Computed values

formula  symmetry  theory  remark  result
L21 Pd2MnIn  -  r2SCAN meta-GGA  -  plasma frequency anisotropy ω_p,mid/ω_p,max along the principal axes 1; integrated solar absorptance A_sol of an optically flat surface 33 %; daylight transmittance at a film thickness of 10 nm 47 %; plasmonic quality factor −ε_1/ε_2 at 633 nm 0.66; R at 633 nm 55 %; ΔR between polarizations at 633 nm 0 points
rhombohedral Li2Ca2Cu15  #166  r2SCAN meta-GGA  -  plasma frequency anisotropy ω_p,mid/ω_p,max along the principal axes 0.84; integrated solar absorptance A_sol of an optically flat surface 25 %; daylight transmittance at a film thickness of 200 nm 0.00 %; plasmonic quality factor −ε_1/ε_2 at 555 nm 0.83; R at 555 nm 63 %; ΔR between polarizations at 555 nm 5 points
trigonal BiSb2Se3  #164  r2SCAN+rVV10  only rough, in a semimetal  plasma frequency anisotropy ω_p,mid/ω_p,max along the principal axes 1
hexagonal ScZr3  #194  r2SCAN meta-GGA  -  plasma frequency anisotropy ω_p,mid/ω_p,max along the principal axes 0.94; integrated solar absorptance A_sol of an optically flat surface 39 %; daylight transmittance at a film thickness of 10 nm 17 %; plasmonic quality factor −ε_1/ε_2 at 633 nm 0.00; R at 633 nm 58 %; ΔR between polarizations at 633 nm 7 points
tetragonal Sc5Sb4S  #87  r2SCAN meta-GGA  -  plasma frequency anisotropy ω_p,mid/ω_p,max along the principal axes 0.97; integrated solar absorptance A_sol of an optically flat surface 58 %; daylight transmittance at a film thickness of 10 nm 32 %; plasmonic quality factor −ε_1/ε_2 at 633 nm 0.00; R at 633 nm 41 %; ΔR between polarizations at 633 nm 1 points
rhombohedral Ca3LaIn4  #166  r2SCAN+rVV10  -  plasma frequency anisotropy ω_p,mid/ω_p,max along the principal axes 0.93; integrated solar absorptance A_sol of an optically flat surface 37 %; plasmonic quality factor −ε_1/ε_2 at 300 nm 0.51
rhombohedral Sb4Te2S  #166  r2SCAN+rVV10  only rough, in a semimetal  plasma frequency anisotropy ω_p,mid/ω_p,max along the principal axes 1
orthorhombic ZrSn2  #70  r2SCAN meta-GGA  -  plasma frequency anisotropy ω_p,mid/ω_p,max along the principal axes 0.97; integrated solar absorptance A_sol of an optically flat surface 43 %; plasmonic quality factor −ε_1/ε_2 at 1550 nm 0.24; R at 1550 nm 68 %; ΔR between polarizations at 1550 nm 9 points
trigonal DyTh3Pd12  #164  r2SCAN meta-GGA  -  plasma frequency anisotropy ω_p,mid/ω_p,max along the principal axes 1; integrated solar absorptance A_sol of an optically flat surface 53 %; daylight transmittance at a film thickness of 10 nm 21 %; plasmonic quality factor −ε_1/ε_2 at 633 nm 0.00; R at 633 nm 46 %; ΔR between polarizations at 633 nm 11 points
monoclinic Nb6GeC3  #11  r2SCAN meta-GGA  -  plasma frequency anisotropy ω_p,mid/ω_p,max along the principal axes 0.65; integrated solar absorptance A_sol of an optically flat surface 42 %; daylight transmittance at a film thickness of 10 nm 21 %; plasmonic quality factor −ε_1/ε_2 at 633 nm 0.00; R at 633 nm 56 %; ΔR between polarizations at 633 nm 2 points
orthorhombic CaMgCu10  #47  r2SCAN meta-GGA  -  plasma frequency anisotropy ω_p,mid/ω_p,max along the principal axes 0.76; integrated solar absorptance A_sol of an optically flat surface 25 %; daylight transmittance at a film thickness of 200 nm 0.00 %; plasmonic quality factor −ε_1/ε_2 at 555 nm 1.03; R at 555 nm 67 %; ΔR between polarizations at 555 nm 5 points
cubic niobium monoxide  #221  r2SCAN meta-GGA  -  plasma frequency anisotropy ω_p,mid/ω_p,max along the principal axes 1; integrated solar absorptance A_sol of an optically flat surface 42 %; daylight transmittance at a film thickness of 10 nm 22 %; plasmonic quality factor −ε_1/ε_2 at 633 nm 0.05; R at 633 nm 55 %; ΔR between polarizations at 633 nm 0 points
tetragonal pentamolybdenum trisilicide  -  r2SCAN meta-GGA  -  plasma frequency anisotropy ω_p,mid/ω_p,max along the principal axes 1; integrated solar absorptance A_sol of an optically flat surface 38 %; daylight transmittance at a film thickness of 200 nm 0.00 %; plasmonic quality factor −ε_1/ε_2 at 555 nm 0.00; R at 555 nm 52 %; ΔR between polarizations at 555 nm 2 points
rhombohedral Ti3ON  #161  r2SCAN meta-GGA  -  plasma frequency anisotropy ω_p,mid/ω_p,max along the principal axes 0.92; integrated solar absorptance A_sol of an optically flat surface 45 %; daylight transmittance at a film thickness of 10 nm 25 %; plasmonic quality factor −ε_1/ε_2 at 633 nm 0.00; R at 633 nm 48 %; ΔR between polarizations at 633 nm 4 points
tetragonal Ti2Cu  #139  r2SCAN meta-GGA  -  plasma frequency anisotropy ω_p,mid/ω_p,max along the principal axes 1; integrated solar absorptance A_sol of an optically flat surface 40 %; daylight transmittance at a film thickness of 10 nm 17 %; plasmonic quality factor −ε_1/ε_2 at 350 nm 0.00; R at 350 nm 46 %; ΔR between polarizations at 350 nm 11 points
hexagonal Ta5Ga3B  #193  r2SCAN meta-GGA  -  plasma frequency anisotropy ω_p,mid/ω_p,max along the principal axes 0.75; integrated solar absorptance A_sol of an optically flat surface 46 %; daylight transmittance at a film thickness of 10 nm 19 %; plasmonic quality factor −ε_1/ε_2 at 300 nm 0.00; R at 300 nm 44 %; ΔR between polarizations at 300 nm 2 points
monoclinic SrCaPt  #14  r2SCAN meta-GGA  -  plasma frequency anisotropy ω_p,mid/ω_p,max along the principal axes 0.86; integrated solar absorptance A_sol of an optically flat surface 45 %; daylight transmittance at a film thickness of 10 nm 49 %; plasmonic quality factor −ε_1/ε_2 at 633 nm 0.55; R at 633 nm 55 %; ΔR between polarizations at 633 nm 8 points
tetragonal Rh5Cu  #123  r2SCAN meta-GGA  -  plasma frequency anisotropy ω_p,mid/ω_p,max along the principal axes 1; integrated solar absorptance A_sol of an optically flat surface 18 %; plasmonic quality factor −ε_1/ε_2 at 1064 nm 0.96; R at 1064 nm 85 %; ΔR between polarizations at 1064 nm 0 points
tetragonal BaCdGa3  #119  r2SCAN meta-GGA  -  plasma frequency anisotropy ω_p,mid/ω_p,max along the principal axes 1; integrated solar absorptance A_sol of an optically flat surface 41 %; daylight transmittance at a film thickness of 10 nm 18 %; plasmonic quality factor −ε_1/ε_2 at 633 nm 0.00; R at 633 nm 58 %; ΔR between polarizations at 633 nm 3 points
Nd4AsTe3  C2/m  r2SCAN+rVV10  -  plasma frequency anisotropy ω_p,mid/ω_p,max along the principal axes 0.90; integrated solar absorptance A_sol of an optically flat surface 57 %; plasmonic quality factor −ε_1/ε_2 at 800 nm 0.61; R at 800 nm 52 %; ΔR between polarizations at 800 nm 13 points
Mn4Al11  P-1  r2SCAN meta-GGA  -  plasma frequency anisotropy ω_p,mid/ω_p,max along the principal axes 0.85; integrated solar absorptance A_sol of an optically flat surface 47 %; daylight transmittance at a film thickness of 200 nm 0.00 %; plasmonic quality factor −ε_1/ε_2 at 555 nm 0.00; R at 555 nm 51 %; ΔR between polarizations at 555 nm 5 points
hexagonal Y2Ge  #189  r2SCAN meta-GGA  -  plasma frequency anisotropy ω_p,mid/ω_p,max along the principal axes 0.47; integrated solar absorptance A_sol of an optically flat surface 56 %; daylight transmittance at a film thickness of 10 nm 25.6 %; plasmonic quality factor −ε_1/ε_2 at 555 nm 0.00; R at 555 nm 46 %; ΔR between polarizations at 555 nm 4 points
hexagonal Hf2Ta2Al3  #191  r2SCAN meta-GGA  -  plasma frequency anisotropy ω_p,mid/ω_p,max along the principal axes 1; integrated solar absorptance A_sol of an optically flat surface 38 %; daylight transmittance at a film thickness of 200 nm 0.00 %; plasmonic quality factor −ε_1/ε_2 at 555 nm 0.18; R at 555 nm 62 %; ΔR between polarizations at 555 nm 1 points
ThAu2Si2  I4/mmm  r2SCAN meta-GGA  -  plasma frequency anisotropy ω_p,mid/ω_p,max along the principal axes 1; integrated solar absorptance A_sol of an optically flat surface 44 %; daylight transmittance at a film thickness of 10 nm 18 %; plasmonic quality factor −ε_1/ε_2 at 633 nm 0.00; R at 633 nm 53 %; ΔR between polarizations at 633 nm 3 points
tetragonal TiWN2  #123  r2SCAN meta-GGA  -  plasma frequency anisotropy ω_p,mid/ω_p,max along the principal axes 1; integrated solar absorptance A_sol of an optically flat surface 13 %; daylight transmittance at a film thickness of 200 nm 0.00 %; plasmonic quality factor −ε_1/ε_2 at 555 nm 3.47; R at 555 nm 88 %; ΔR between polarizations at 555 nm 2 points
orthorhombic Ca3Pd2Bi3  #63  r2SCAN meta-GGA  -  plasma frequency anisotropy ω_p,mid/ω_p,max along the principal axes 0.81; integrated solar absorptance A_sol of an optically flat surface 54 %; daylight transmittance at a film thickness of 10 nm 32 %; plasmonic quality factor −ε_1/ε_2 at 633 nm 0.00; R at 633 nm 44 %; ΔR between polarizations at 633 nm 13 points
cubic Laves phase CaNi2  -  r2SCAN meta-GGA  -  plasma frequency anisotropy ω_p,mid/ω_p,max along the principal axes 1; integrated solar absorptance A_sol of an optically flat surface 39 %; daylight transmittance at a film thickness of 10 nm 32 %; plasmonic quality factor −ε_1/ε_2 at 633 nm 0.43; R at 633 nm 61 %; ΔR between polarizations at 633 nm 0 points
triclinic Pd13Ge2  #2  r2SCAN+rVV10  -  plasma frequency anisotropy ω_p,mid/ω_p,max along the principal axes 0.95; integrated solar absorptance A_sol of an optically flat surface 32 %; daylight transmittance at a film thickness of 10 nm 25 %; plasmonic quality factor −ε_1/ε_2 at 633 nm 0.55; R at 633 nm 65 %; ΔR between polarizations at 633 nm 3 points
orthorhombic Zr3Rh5  #63  r2SCAN meta-GGA  -  plasma frequency anisotropy ω_p,mid/ω_p,max along the principal axes 0.93; integrated solar absorptance A_sol of an optically flat surface 42 %; daylight transmittance at a film thickness of 200 nm 0.00 %; plasmonic quality factor −ε_1/ε_2 at 555 nm 0.00; R at 555 nm 52 %; ΔR between polarizations at 555 nm 1 points
monoclinic Sc2PtGe  #11  r2SCAN meta-GGA  -  plasma frequency anisotropy ω_p,mid/ω_p,max along the principal axes 0.38; integrated solar absorptance A_sol of an optically flat surface 45 %; daylight transmittance at a film thickness of 10 nm 26 %; plasmonic quality factor −ε_1/ε_2 at 633 nm 0.00; R at 633 nm 53 %; ΔR between polarizations at 633 nm 8 points
Th2Cu2Sn  Cmmm  r2SCAN+rVV10  -  plasma frequency anisotropy ω_p,mid/ω_p,max along the principal axes 0.78; integrated solar absorptance A_sol of an optically flat surface 40 %; daylight transmittance at a film thickness of 200 nm 0.00 %; plasmonic quality factor −ε_1/ε_2 at 555 nm 0.17; R at 555 nm 59 %; ΔR between polarizations at 555 nm 3 points
orthorhombic Ba2Bi3  #71  r2SCAN meta-GGA  -  plasma frequency anisotropy ω_p,mid/ω_p,max along the principal axes 0.50; integrated solar absorptance A_sol of an optically flat surface 52 %; daylight transmittance at a film thickness of 200 nm 0.00 %; plasmonic quality factor −ε_1/ε_2 at 555 nm 0.00; R at 555 nm 51 %; ΔR between polarizations at 555 nm 29 points